At the HISS level, D019 MoCo3 (P63/mmc, No. 194) shows a density of states within about 0.2 eV of the Fermi level of 0.365 states/eV per atom, a spin polarisation near the Fermi level of 12.80 % and a largest spin moment on one atom of 1.923 μB.